| compound | symmetry | theory | result |
|---|---|---|---|
| TaGeAs | P3212, trigonal | rev-vdW-DF2 | density of states within about 0.4 eV of the Fermi level 0.452 states/eV per atom; shear modulus (Hill average) 70.57 GPa; Young's modulus (Hill average) 181.2 GPa; highest zone-centre vibration of the computed cell 227.8 cm⁻¹; Poisson's ratio (Hill average) 0.284; longitudinal speed of sound in a polycrystal 4.657 km/s |
| ordered Sc2Hf0.5Ti0.5In3 | I4/mmm, tetragonal | LDA+SOC | density of states within about 0.4 eV of the Fermi level 0.924 states/eV per atom; largest spin moment on one atom 0.018 μB |
| Sn2SiGe4C | Cm, monoclinic | r²SCAN | density of states within about 0.4 eV of the Fermi level 0.137 states/eV per atom; highest zone-centre vibration of the computed cell 540.0 cm⁻¹; energy of mixing from Sn2Si5C and Sn2Ge5C in the Cmm2 structure -16.60 meV/atom |
| cubic Ti2C | - | DFT-LDA | density of states within about 0.4 eV of the Fermi level 0.554 states/eV per atom |
| Hf4Zr2TiCrN4 | Imm2 | GGA-PBEsol | density of states within about 0.4 eV of the Fermi level 0.581 states/eV per atom; spin polarisation near the Fermi level 8.98 %; highest zone-centre vibration of the computed cell 591.2 cm⁻¹; largest spin moment on one atom 0.562 μB |
| Sr3AgPd2Zn3Ga3 | Cm, monoclinic | DFT-LDA | density of states within about 0.4 eV of the Fermi level 0.491 states/eV per atom |
| Zr2N | P42/mnm | DFT-LDA | density of states within about 0.4 eV of the Fermi level 0.541 states/eV per atom |
| La2HfZn3In6 | C2/m, monoclinic | r²SCAN | density of states within about 0.4 eV of the Fermi level 0.388 states/eV per atom; highest zone-centre vibration of the computed cell 177.9 cm⁻¹; energy of mixing from HfZnIn2 and LaZnIn2 in the P4/mmm structure 16.52 meV/atom |